When MgZrRhAl (F4̄3m) is calculated with r2SCAN, the rms displacement along one axis at 0 K (Mg) is 0.055 Å, the rms displacement along one axis at 0 K (Zr) is 0.035 Å, the rms displacement along one axis at 0 K (Rh) is 0.037 Å and the rms displacement along one axis at 0 K (Al) is 0.051 Å.